First-principles data

crystal & space group & theory & mean interband ε2 from 800 to 2500 nm \\
\hline
Ni$_3$Ge$_4$ & C2/m & r2SCAN meta-GGA & 38 \\
Sr$_2$Sn$_2$AsP & P4mm & r2SCAN+rVV10 & 4.8 \\
Hf$_3$CP & Cmcm & r2SCAN meta-GGA & 29 \\
La2GaSb4 & P-4m2 & r2SCAN+rVV10 & 16 \\